First-principles data

Compound; Symmetry; Theory; Result
BiCu2Pd; P1; r2SCAN+rVV10; volume 16.9 Å³ per atom
Ca2ZrO3; P63/mmc; r2SCAN meta-GGA; net magnetic moment 0.00 μB per atom